Simulation summary

Compound  Space group  System  Functional  Remark  Result
AgCuAl2  R3m  +2% biaxial strain in the (11-20) plane  GGA-PBE  doubtful  mean Fermi velocity 8.102 10⁵ m/s
InAlNSb  P3m1  -  revTPSS  doubtful  mean Fermi velocity 4.200 10⁵ m/s
Ru2GeSi  P4/mmm  -1% biaxial strain in the (110) plane  revTPSS  doubtful  mean Fermi velocity 7.827 10⁵ m/s
FeAg3  Pmm2  -  GGA-PBEsol  doubtful  mean Fermi velocity 3.318 10⁵ m/s
TiVSi2  Cmmm  -  rVV10  doubtful  mean Fermi velocity 3.328 10⁵ m/s
L11 NiCu  -  -  WC  -  mean Fermi velocity 3.526 10⁵ m/s
Ni3Si  Pm-3m  +3.6% biaxial strain in the (111) plane  GGA-PBEsol  -  mean Fermi velocity 1.642 10⁵ m/s; energy relative to the unstrained cell 35.37 meV/atom; mean in-plane stress, positive in tension 14.10 GPa
CoAl  P63/mmc  -  WC  doubtful  mean Fermi velocity 3.044 10⁵ m/s